Within MACE-MPA-0 (machine-learned potential), GeZn6O7 (C2/m) is found to have a bulk modulus K of 147 GPa.
CdZnO2 (P3m1) was studied in SCAN, where its calculated electronic band gap equals 0.33 eV.